Simulation summary

According to RPBE ΔSCF on r²SCAN+rVV10 geometries, a surface Ru atom (bonded to 9 Ru, and to O of the adsorbate; level with the adsorbate-free surface's top heavy atom) beside reacted HCOOH (split into CHO2 (on Ru) and H (on Ru)) on bare (0001)-oriented ruthenium surface (coverage = 0.99/nm2) (remark: other products may be lower) has a Ru 3d5/2 core-level binding energy relative to EF (calibrated against one experimental peak) of 279.85 eV and a ΔEB(Ru 3d5/2) relative to the substrate line of -0.15 eV.